Calculated properties

We ran MS-B86bl on MgScRhPt (P-42m, no. 111) and found that its electronic DOS in a window of about ±0.4 eV centered on the Fermi energy is 0.353 states/eV per atom.
We ran r2SCAN on a neutral vanadium vacancy (Vac$_\text{V}$) in VPd$_2$NiGe$_2$ (P-4m2, no. 115) (24-atom host supercell) and found that its mean outward NN displacement Δr around the defect is -0.113 angstrom and its greatest distance moved by any host atom is 0.154 angstrom.